First-principles data

formula  space group  functional  result
RbNaSnTe5  I4/mcm  r²SCAN+rVV10  B_0 24 GPa
Sc3Ni2  I4/mmm  DFT-r2SCAN  elastic shear modulus 40 GPa; tensile modulus 105 GPa